Calculated properties

- In<sub>2</sub>Si<sub>2</sub>O<sub>7</sub> (indium disilicate) (space group C2/m), neutral vacant O site (Va<sub>O</sub>) (site 2 of 3), 33-atom cell: HSE06@PBE computed widest gap near the Fermi level 3.468 eV, computed gap between filled and empty levels 3.468 eV
- rock salt scandium nitride, (001) surface, 11.3 Å film: PBE surface energy 1.17 J/m²
- cubic BAs (space group F-43m), (110) surface, 10.1 Å film: PBE electron affinity 4.53 eV
- SiSn (space group Cm), In substituting for Si (site 5 of 5), 1 in 15: PET-OMAD-S (machine-learned potential) substitution energy 0.27 eV
- LaAuAl3 (space group I4mm): r2SCAN density of states within about 0.2 eV of the Fermi level 0.238 states/eV per atom
- GeSi<sub>2</sub>N<sub>4</sub> (space group P2<sub>1</sub>/m): PBEsol lattice constant a 7.744 Å, lattice constant b 2.966 Å, lattice constant c 7.775 Å, density 3.954 g/cm³, mean distance to the nearest neighbour 1.749 Å, β of the conventional cell 119.6 °
- rhenium ruthenium boride (ReRuB<sub>4</sub>) (space group P-6m2), neutral vacant B site (Va<sub>B</sub>) (site 1 of 2), 24-atom cell, from the pure elements: PBEsol formation energy 2.44 eV
- MoB<sub>2</sub> (molybdenum diboride) (space group P6<sub>3</sub>/mmc): PBE (remark: doubtful: it includes the strain energy of another functional's geometry) formation energy -0.34 eV per atom; vs experiment: MoB2 (hexagonal, P6/mmm): formation enthalpy -96.3 kJ/mol (298 K)